Formula & Space group & Case & Theory & Remark & Result \\
\hline
ordered AlP$_{0.2}$As$_{0.8}$ & No. 160 & neutral As-site vacancy (V$_\text{As}$) (site 1 of 4), 40-site supercell & LDA & doubtful: the moment doesn't fit the electron count, so bands are partly filled on this k-mesh & calculated widest DOS gap near the Fermi level E$_{F}$ 0.221 eV; calculated energy separation between the highest filled and lowest empty states 0.000 eV \\
GeCO$_{4}$ & No. 9 & - & PBE & - & ΔE$_{f}$ -1.18 eV/atom \\
Rb$_{3}$As$_{5}$O$_{9}$ & No. 157 & neutral Rb-site vacancy (V$_\text{Rb}$), supercell size: 34 atoms, reference: pure elements & PBEsol & - & energy of formation 4.14 eV \\
HfGeO$_{4}$ & No. 65 & (100) facet, film thickness 9.8 Å & PBE & - & ionization potential 7.66 eV \\